compound	symmetry	system	method	formation energy from the elements [eV/atom]
rhombohedral Bi2Sb2S3	R-3m	no spin	r2SCAN+D4	-0.29
monoclinic ScFe10Si2	C2/m	-	r²SCAN	-0.19
YRh2Sn	I4/mmm	-	r²SCAN	-0.82
trigonal BaGe4O9	P321	-	r2SCAN+rVV10	-2.15
Mg5AgGa2	I4/mcm	-	r²SCAN	-0.12
Bi3In5Se12	Ia-3d	-	HSEsol	-0.46
Tl5I2Cl3	C2/m	-	r2SCAN+rVV10	-0.98
rhombohedral Ti5Al2C3	R-3m	-	r²SCAN	-0.85
tetragonal SmZn12	I4/mmm	-	r²SCAN	-0.23
tetragonal Cu3Au4	I4/mmm	-	r²SCAN	-0.03
rhombohedral Cd4TeS3	R3m	-	HSE06+D3	-0.64
rhombohedral MgAl28O42	R-3	no spin	r²SCAN	-3.14